r2SCAN+rVV10 predicts that a shorted capacitor of tetragonal (P4mm) PbTiO3 (001) between RuO2-ended SrRuO3(001) electrodes (21 cation planes thick, ending in PbO, cubic perovskite SrRuO3 strained to fit the film, abrupt single-domain model, at the interface that the polarization points toward) (remark: not checked against measurements) has an areal density of Pb(film)–Ru(electrode) contacts of 26.6 per nm², a smallest interatomic separation between film-side Pb and electrode-side Ru of 3.26 Å, a mean contact distance between the film's lead and the electrode's ruthenium atoms of 3.26 Å, an areal density of Pb(film)–Sr(electrode) contacts of 6.6 per nm², a smallest interatomic separation between film-side Pb and electrode-side Sr of 3.86 Å and a mean contact distance between the film's lead and the electrode's strontium atoms of 3.86 Å.